Simulation summary

We ran r2SCAN meta-GGA on Ru_Al at the Σ7 (321)[-111] STGB in CsCl-type NiAl (GB solute coverage = 1.09 atoms nm⁻²) and found that its shortest Ru-Ni distance is 2.53 Å, its shortest Ru-Al distance is 2.56 Å, its Bader charge of the Ru solute is -0.85 e and its expansion normal to the boundary, relative to the clean one is 0.01 Å.